Simulation summary

compound, system, method, remark, result
clean GaN(10-10) slab, "Si atom (bonded to 3 H and N) of intact adsorbed SiH3(NiPr2), adsorbed at an areal density of 1.01/nm²", r2SCAN ΔSCF on r2SCAN+rVV10 geometries, "not checked against measurements; at best metastable, as a reacted form is lower", ΔBE(Si 2p3/2) vs. Si bonded to 3 H and N in SiH3(NiPr2)(g) 0.25 eV; initial-state contribution to the Si 2p3/2 core-level shift relative to Si bonded to 3 H and N in gaseous SiH3(NiPr2) 1.86 eV; final-state effect on the silicon 2p3/2 binding-energy shift relative to silicon bonded to 3 H and N in gas-phase SiH3(NiPr2) -1.61 eV
clean m-ZrO2(-111), "Si atom (bonded to H and 3 C) of intact adsorbed SiHMe3, adsorbed at an areal density of 0.75/nm²", r2SCAN ΔSCF on r2SCAN+rVV10 geometries, "not checked against measurements; at best metastable, as a reacted form is lower", core-level Si 2p3/2 binding-energy shift (relative to Si bonded to H and 3 C in gaseous SiHMe3) -0.07 eV; initial-state part of the Si 2p3/2 shift (relative to Si bonded to H and 3 C in gaseous SiHMe3) 1.21 eV; final-state (screening) part of the Si 2p3/2 shift (relative to Si bonded to H and 3 C in gaseous SiHMe3) -1.28 eV